hybrid DFT (HSE06) gives N on O's site in Ca2Al2O5 [Ima2] (site 8c at 0.14 0.06 0.48) an emission width at 300 K (electron capture at charge 0) of 0.74 eV. r²SCAN with HSE06 band edges gives the Mg_Y defect in pyrochlore yttrium pyrogermanate [Fd-3m] (remark: further charges may be stable) an emission width at 300 K (electron capture at charge 0) of 0.68 eV. r²SCAN with HSE06 band edges predicts that the Vac_Li defect in wurtz-kesterite Li2ZnSnSe4 (site at 0.25 0.34 0.76, multiplicity 2, Wyckoff letter a) (remark: further charges may be stable) has an emission width at 300 K (electron capture at charge 0) of 0.33 eV. r²SCAN with HSE06 band edges predicts that the Al_Ge defect in gamma-calcium orthogermanate (remark: further charges may be stable) has an emission width at 300 K (electron capture at charge 0) of 0.71 eV. r²SCAN with HSE06 band edges gives the Vac_Zn defect in zinc oxysulfate [P21/m] (2e Wyckoff site, (x, y, z) = (0.37, 0.25, 0.26)) (remark: further charges may be stable) an emission width at 300 K (electron capture at charge -1) of 0.66 eV. r²SCAN+rVV10 with HSE06 band edges gives Te on Sb's site in SbPS4 [P-1] (site 2i at 0.14 0.98 0.34) an emission width at 300 K (electron capture at charge 0) of 0.47 eV. hybrid DFT (HSE06) gives Cr on W's site in 2H-WS2 [P63/mmc] an emission width at 300 K (electron capture at charge 0) of 0.21 eV. hybrid DFT (HSE06) predicts that the Li_Zn defect in orthorhombic zinc silicon nitride [Pna21] (remark: further charges may be stable) has an emission width at 300 K (electron capture at charge 0) of 0.63 eV.